DFT results

DFT-r2SCAN gives TiNbRu3Ga (#38) (-3% uniaxial strain parallel to [001]) a maximum distance from Nb to its first-shell neighbors of 3.142 Å and a mean ε_trans of 0.986 %.
DFT-r2SCAN gives Nb2Pd3 (Immm) (-1.5% uniaxial strain along [010]) a maximum distance from Nb to its first-shell neighbors of 3.032 Å and a mean ε_trans of 0.616 %.
DFT-r2SCAN predicts that niobium disilicide (#63) (under biaxial strain of -1.2% in the (001) plane) has a maximum distance from Nb to its first-shell neighbors of 2.925 Å and a strain perpendicular to the (001) plane of 0.737 %.
DFT-r2SCAN predicts that NbPt2 (#71) (+2% uniaxial strain parallel to [010]) has a maximum distance from Nb to its first-shell neighbors of 2.829 Å and a mean ε_trans of -0.748 %.
DFT-r2SCAN predicts that NbRh5 (#65) (under biaxial strain of -2.4% in the (001) plane) has a maximum distance from Nb to its first-shell neighbors of 2.735 Å and a strain perpendicular to the (001) plane of 2.282 %.
DFT-r2SCAN predicts that W2Nb (#63) (under biaxial strain of +2.4% in the (100) plane) has a maximum distance from Nb to its first-shell neighbors of 2.855 Å and a strain perpendicular to the (100) plane of -1.674 %.
DFT-r2SCAN gives Nb10SnPb (C2/m) (-1.5% uniaxial strain along [100]) a maximum distance from Nb to its first-shell neighbors of 3.544 Å and a mean ε_trans of 0.540 %.
DFT-r2SCAN predicts that Nb5Ga (#10) (-0.75% uniaxial strain parallel to [100]) has a maximum distance from Nb to its first-shell neighbors of 3.452 Å.